Simulation summary

| Compound | Space group | System | Theory | Remark | Result |
|---|---|---|---|---|---|
| InAl3P4 | P-4m2 | at 1 GPa | DFT (PBEsol) | - | min. optical phonon freq. at Γ (imag. as negative) 72.79 cm^-1; orientation-averaged phonon thermal conductivity at 300 K 28.10 W/(m·K); phonon thermal conductivity κ$_{ph}$ in the plane normal to c at 300 K 33.51 W/(m·K); lattice thermal conductivity κ$_L$ along c at 300 K 17.28 W/(m·K); κ$_l$,avg (300 K, no isotope scattering) 28.15 W/(m·K) |
| Nb$_3$W$_2$Mo | P2/m | +2.25% strain along [001], no Poisson relaxation | DFT (PBEsol) | - | min. optical phonon freq. at Γ (imag. as negative) 103.9 cm^-1 |
| Ca$_2$InO$_3$F | P4/nmm | - | DFT (PBEsol) | - | min. optical phonon freq. at Γ (imag. as negative) -157.6 cm^-1; mean clamped-ion dielectric constant 3.589; n$_∞$ (orientational average) 1.895; optical birefringence (extraordinary minus ordinary) -0.043 |
| AuIn$_3$As$_2$Te$_2$ | P$\bar{4}$m2 | - | PBEsol+D4 | - | min. optical phonon freq. at Γ (imag. as negative) 16.43 cm^-1 |
| MgCd2HgTe4 | P-42m | at 2 GPa | SG4 | - | min. optical phonon freq. at Γ (imag. as negative) 11.99 cm^-1 |
| TiRuIrAl | F$\bar{4}$3m | - | HSE06 hybrid DFT | - | min. optical phonon freq. at Γ (imag. as negative) 224.7 cm^-1 |
| PtZn$_2$In | I$\bar{4}$m2 | - | SevenNet-0 (machine-learned potential) | - | min. optical phonon freq. at Γ (imag. as negative) 56.90 cm^-1 |
| In$_4$NSb$_3$ | P3m1 | - | SevenNet-0 (machine-learned potential) | - | min. optical phonon freq. at Γ (imag. as negative) 19.63 cm^-1 |
| Co$_2$AlSi | Fm$\bar{3}$m | biaxially strained by +1.6% in the (110) plane | HSE06 hybrid DFT | - | min. optical phonon freq. at Γ (imag. as negative) 237.8 cm^-1 |
| HgTlBiSnBr4 | Cm | - | DFT (PBEsol) | doubtful: it relaxed to a cell whose proportions differ from the given one's by over 8% | min. optical phonon freq. at Γ (imag. as negative) -28.56 cm^-1; mean clamped-ion dielectric constant 8.451; n$_∞$ (orientational average) 2.907 |
| S | P3$_2$21 | +1.5% strain along [0001], no Poisson relaxation | HSE06+D3 | - | min. optical phonon freq. at Γ (imag. as negative) 18.14 cm^-1 |
| YScIn2N4 | Pmm2 | - | DFT (PBEsol) | - | min. optical phonon freq. at Γ (imag. as negative) 97.40 cm^-1; mean clamped-ion dielectric constant 9.379; n$_∞$ (orientational average) 3.062 |